Calculated properties

Sn5S2Se2Te (R3m), under biaxial strain of +2.4% in the (10-10) plane / hybrid DFT (HSE06) / ⟨σ_∥⟩ (tension positive) 1.133 GPa
Ge5Si3 (Cm), under biaxial strain of +2% in the (010) plane / mBEEF / ⟨σ_∥⟩ (tension positive) 3.333 GPa
In2SnBi2 (C2/m), under biaxial strain of +1% in the (100) plane / DFT (PBEsol) / ⟨σ_∥⟩ (tension positive) 0.564 GPa
orthorhombic Sb2Se3 (Pnma), -1% biaxial strain in the (010) plane / rVV10 / ⟨σ_∥⟩ (tension positive) -0.485 GPa
Zn3WN4 (I-42m), -3% (100) biaxial strain, out-of-plane dimension fixed / DFT (r2SCAN) / ⟨σ_∥⟩ (tension positive) -12.28 GPa
Cd2Zn3S3Se2 (Imm2), +3% (010) biaxial strain, out-of-plane dimension fixed / DFT (PBEsol) / ⟨σ_∥⟩ (tension positive) 4.018 GPa
La2FeAlO6 (I4/m), under biaxial strain of +3% in the (001) plane / DFT (PBEsol) (remark: not the ground state) / ⟨σ_∥⟩ (tension positive) 7.809 GPa
η-Mn3N2, under biaxial strain of +3% in the (001) plane / DFT (PBEsol) (remark: doubtful: two programs disagree under PBEsol) / ⟨σ_∥⟩ (tension positive) 10.23 GPa
Zn2Ga3AlO8 (R-3m), under biaxial strain of -3% in the (0001) plane / DFT (PBEsol) / ⟨σ_∥⟩ (tension positive) -12.98 GPa
Sr2ZnTe2F2 (P-4m2), +3.6% (100) biaxial strain, out-of-plane dimension fixed / TM / ⟨σ_∥⟩ (tension positive) 3.737 GPa
In4N2PSb (P3m1), -1% biaxial strain in the (0001) plane / HSEsol / ⟨σ_∥⟩ (tension positive) -1.487 GPa
Pb2SeTe (P4/nmm), +2.4% biaxial strain in the (001) plane / DFT (r2SCAN) / ⟨σ_∥⟩ (tension positive) 2.612 GPa
rhombohedral BaBiO3 (R-3), +2.25% biaxial strain in the (11-20) plane / DFT (PBEsol) / ⟨σ_∥⟩ (tension positive) 3.018 GPa
B7P2As3Sb2 (R3m), under biaxial strain of +3.6% in the (11-20) plane / DFT (PBEsol) / ⟨σ_∥⟩ (tension positive) 10.68 GPa
Ba2Zn4Bi3P (C222), under biaxial strain of +1.5% in the (001) plane / r²SCAN+SOC / ⟨σ_∥⟩ (tension positive) 1.243 GPa
Ag3As11 (Cm), -2% biaxial strain in the (001) plane / MACE-MPA-0 (machine-learned potential) (remark: doubtful: a label or description may not fit the structure that was computed) / ⟨σ_∥⟩ (tension positive) -1.055 GPa